{"compound": "Mo(110), with half a layer of O in threefold hollows (2×1)", "system": "surface Mo atom (bonded to O and 10 Mo, and to O of the adsorbate; 1.1 Å below the adsorbate-free surface's top heavy atom) beside reacted CF3COOH (split into C2F3O2 (on Mo) and H (on Mo)), coverage 0.89 per nm²", "method": "r2SCAN+rVV10", "remark": "other products may be lower", "r(Mo-O) [Å]": 2.06, "length of the shortest molybdenum–molybdenum bond [Å]": 2.64, "longest Mo–Mo bond [Å]": 3.16, "Mo–O(ads) bond length [Å]": 2.14}